First-principles data

crystal & symmetry & case & method & remark & result & experimental value \\
\hline
ZrIrSi & - & (100)-oriented film, ~13 Å thick, outermost Si replaced by Sn & DFT (r2SCAN) & - & electron work function 4.43 eV & - \\
gallium tantalate & I4₁md & - & DFT-PBEsol & - & formation enthalpy -2.46 eV per atom & - \\
PdAu₈Zn₆ & R-3 & - & DFT (r2SCAN) & - & formation enthalpy -0.18 eV per atom & - \\
tetragonal scheelite bismuth vanadate & I4₁/a & substitutional Sb on the vanadium site, 1 out of 4 & r2SCAN+D3(BJ)-ATM & - & calculated max. energy gap near EF 2.320 eV; calculated energy of the lowest unoccupied state relative to the highest occupied state 2.320 eV & - \\
Sr2AgBi & Fm-3m & (110) surface, 5.6 Å film & HSE12s & - & electron affinity χ 2.79 eV & - \\
In₅P₃As₂ & C2 & - & SevenNet-l3i5+D3(BJ) (machine-learned potential) & - & bulk modulus B0 62 GPa & - \\
TaTi₃Si₄ & Cmc2₁ & - & hybrid DFT (HSE06) & - & calculated energy band gap 0.00 eV & - \\
(110) Pb₃S₂I₂ surface & C2/m & film 12.3 angstroms in thickness & WC & - & VBM depth below vacuum 5.46 eV & - \\
kagome potassium vanadium antimonide & - & substitutional Bi on the Sb site (6-fold site), 1 out of 15 & rVV10 & doubtful: it includes the strain energy of another functional's geometry & energy of substitution 0.64 eV & - \\
yttrium fluoride & P-3c1 & neutral Li in an interstitial position, 24-atom cell, F-rich growth conditions & optPBE-vdW & - & energy of formation 2.17 eV & - \\
(110) Heusler HfPd₂Al surface & - & film 9.0 angstroms in thickness & AM05 & - & electron work function 3.78 eV & - \\
LaZnSi & P-6m2 & (11-20) surface, 16.7 Å film & r2SCAN+SOC & - & DOS near EF (about ±0.2 eV) 0.752 states/eV per atom & - \\
(110) TaNi₂Al₃ surface & P4/mmm & film 4.0 angstroms in thickness & hybrid DFT (HSE06) & - & electron work function 4.41 eV & - \\
(10-10) Sc₂Se surface & P6₃/mmc & film 9.2 angstroms in thickness & DFT (LDA) & - & DOS near EF (about ±0.2 eV) 1.134 states/eV per atom & - \\
HgTlF6 & P-1 & sheet, 2 layers & SOGGA & - & electron work function 8.75 eV & - \\
(010) Ca₃Sc₂HfAs₆ surface & C2/m & film 5.9 angstroms in thickness & optPBE-vdW & doubtful: it includes the strain energy of another functional's geometry & surface energy 1.05 J/m2 & - \\
Rh₄InSn₆ & I-42m & - & DFT-PBEsol & - & DOS near EF (about ±0.4 eV) 0.379 states/eV per atom & - \\
gallium(II) sulfide & R-3m & substitutional Co on the S site, 1 out of 14 & rVV10 & - & M_tot per cell 1 μB; maximum local spin moment 1.196 μB & - \\
Ti4VGa3 & I4/mmm & Cd substituting for Ga (8-fold site), 1 in 12 & DFT (r2SCAN) & - & lattice parameter a 4.419 angstrom; lattice parameter c 12.71 angstrom; mean distance between the dopant and its 8 nearest neighbours 2.764 angstrom; ΔV_atom/V_atom 1.199 % & - \\
La2PdAgGe2 & P-6m2 & neutral La vacancy, 24-atom cell, from the pure elements & r2SCAN+SOC & doubtful: it includes the strain energy of another functional's geometry & energy of formation 4.97 eV & - \\
B3 aluminum antimonide & - & - & hybrid DFT (HSE06) & - & calculated max. energy gap near EF 1.770 eV; calculated energy of the lowest unoccupied state relative to the highest occupied state 1.770 eV & band gap = 1.65 eV (300 K) \\
14H-lead iodide & - & nanosheet, 4-layer-thick film & hybrid DFT (HSE06) & - & electron affinity χ 3.69 eV & - \\
Ga₆P₄AsSb & Pm & neutral P vacancy defect (site 4 of 4), supercell size: 24 atoms, reference: pure elements & DFT-PBEsol & - & energy of formation 2.76 eV & - \\
Ta4B7P & Cmmm & close pair & PET-OMat-S (machine-learned potential) & - & pair binding energy (negative = bound) -0.103 eV & - \\
Pd₂CuIn & I4/mmm & - & optB88-vdW & - & calculated energy band gap 0.00 eV & - \\
(010) CdHgZn₂Te₄ surface & Cm & film 11.1 angstroms in thickness & DFT (r2SCAN) & - & VBM depth below vacuum 5.40 eV & - \\
LaNbSi₃ & P6₃/mmc & - & DFT-PBEsol & - & lowest q = 0 optical phonon frequency ν_opt (minus sign if imaginary) 93.06 cm-1 & - \\
Zr2FeSi2 & C2/m & (010) surface, 3.9 Å film & SevenNet-0 (machine-learned potential) & - & surface energy 2.19 J/m2 & - \\
barium nickelate & P6₃mc & substitutional P on the Ni site, dopant: P, 25% & DFT-PBEsol & - & M_tot per cell 1 μB; maximum local spin moment 0.582 μB & - \\
Ir₃RhCo₄ & R3m & - & PET-OMat-S (machine-learned potential) & - & isotropic shear modulus μ (Hill approximation) 131.5 GPa; Hill Young's modulus EH 335.1 GPa; single-crystal elastic constant C11 481.2 GPa; single-crystal elastic constant C12 158.0 GPa; single-crystal elastic constant C13 130.5 GPa; single-crystal elastic constant C33 431.7 GPa & - \\
NaUO₄ & R-3m & - & hybrid DFT (HSE06) & - & DOS near EF (about ±0.4 eV) 0.182 states/eV per atom & - \\
Ba3SiO & Imma & neutral O vacancy, 30-atom cell & r2SCAN+rVV10 & doubtful: the moment doesn't fit the electron count, so bands are partly filled on this k-mesh & M_tot per cell 1.033 μB; maximum local spin moment 0.029 μB & - \\